reaction SiHCl$_3$* → SiHCl$_2$* + Cl* on Si-terminated MnP-type RhSi(011) (axes b < a < c) precovered with 20.2 Rh per nm², supercell area of 1.58 nm²
functional: RPBE//rev-vdW-DF2
remark: the saddle is mainly another motion than the bond's breaking
reverse activation energy relative to the separately adsorbed products: 2.70 eV
E$_{TS}$ − E(gas-phase reactant): 0.59 eV

the reaction SiH2I2* → SiHI2* + H* on Si-terminated Mo3Si(110) precovered with 3.7 PF3 per nm², 1.35 nm² cell
functional: optB88-vdW//rev-vdW-DF2
remark: the same calculation in rev-vdW-DF2 missed its lab check on clean surfaces' barriers; the layer rearranges into a higher form than its reference, and a lower one may exist; an adsorbed state may be short-lived; the saddle is mainly another motion than the bond's breaking
reverse activation energy relative to the separately adsorbed products: 0.43 eV

the reaction CH3CH2I* → CH3CHI* + H* on Mo(110) precovered with 10.7 O per nm², 1.12 nm² cell
functional: rev-vdW-DF2
remark: this method missed its lab check on clean surfaces' barriers; the layer rearranges into a higher form than its reference, and a lower one may exist; an adsorbed state may be short-lived; the layer rearranges into a lower form than its reference; the layer has a lower arrangement that the search missed; further bonds break past the saddle
reverse activation energy relative to the separately adsorbed products: 0.84 eV

the reaction Si3H8* → SiH3SiH2SiH2* + H* on Ni-terminated δ-Ni2Si(100) (axes b < a < c) precovered with 5.7 CO per nm², 1.05 nm² cell
functional: rev-vdW-DF2
remark: this method missed its lab check on clean surfaces' barriers; the layer rearranges into a higher form than its reference, and a lower one may exist
reverse activation energy relative to the separately adsorbed products: 0.42 eV
E$_{TS}$ − E(gas-phase reactant): -1.39 eV
transition-state energy relative to that on the clean surface, both referenced to the gas phase: 2.09 eV

the reaction SiH4* → SiH3* + H* on Si-terminated tetragonal MoSi2(112) precovered with 4.8 Cl per nm², 1.24 nm² cell
functional: RPBE//rev-vdW-DF2
remark: the surface itself rearranges; the layer rearranges into a higher form than its reference, and a lower one may exist; the saddle has no imaginary mode on a rigid slab
reverse activation energy relative to the separately adsorbed products: 0.57 eV

reaction SiH4* + F* → SiH3* + HF* on Si-terminated IrSi(011) (axes b < a < c) precovered with 5.1 F per nm², supercell area of 1.57 nm²
functional: rev-vdW-DF2
remark: this method missed its lab check on clean surfaces' barriers; the barrier may be too high, as the path starts above the reactants' lowest state; DFT didn't follow the whole path
reverse activation energy relative to the separately adsorbed products: 2.20 eV

the reaction CH3CH2I* → C2H5* + I* on Ir(111) precovered with 1.9 (MeCp) per nm², 1.61 nm² cell
functional: RPBE//rev-vdW-DF2
remark: further bonds break past the saddle
reverse activation energy relative to the separately adsorbed products: 1.55 eV

SiH$_3$Cl(ad) → SiH$_2$Cl(ad) + H(ad) on NiSi(111) (Ni/Si-terminated) with dmap precoverage 1.9 nm⁻², 1.54 nm² cell, dmap: 1-dimethylamino-2-propoxide
functional: optB88-vdW//rev-vdW-DF2
remark: the same calculation in rev-vdW-DF2 missed its lab check on clean surfaces' barriers; the layer rearranges into a lower form than its reference; the layer has a lower arrangement that the search missed
reverse activation energy relative to the separately adsorbed products: 1.09 eV

reaction H2* → 2 H* on Al/Co-terminated CoAl(110) precovered with 14.3 Al per nm², supercell area of 0.91 nm²
functional: optB88-vdW//rev-vdW-DF2
remark: the same calculation in rev-vdW-DF2 missed its lab check on clean surfaces' barriers
reverse activation energy relative to the separately adsorbed products: 1.60 eV
E$_{TS}$ − E(gas-phase reactant): 0.63 eV

reaction of adsorbed NH$_3$ with adsorbed F to give adsorbed NH$_2$ and adsorbed HF on Rh(111) pre-covered with 11.9 F atoms per nm², supercell area of 1.01 nm²
functional: RPBE//rev-vdW-DF2
remark: an adsorbed state may be short-lived; the layer rearranges into a higher form than its reference, and a lower one may exist; the barrier may be too high, as the path starts above the reactants' lowest state; the saddle has no imaginary mode on a rigid slab
reverse activation energy relative to the separately adsorbed products: 1.50 eV

reaction CO* → C* + O* on Al-terminated RuAl(100) precovered with 11.2 CO per nm², supercell area of 1.07 nm²
functional: RPBE//rev-vdW-DF2
remark: an adsorbed state may be short-lived; the layer rearranges into a higher form than its reference, and a lower one may exist; the surface itself rearranges
reverse activation energy relative to the separately adsorbed products: 1.58 eV